First-principles data

Crystal, Space group, Case, Functional, Formation energy with respect to competing phases (LDA) [meV atom⁻¹]
hexagonal Ni2In, P63/mmc, compare: mixture, LDA against the same mixture, 96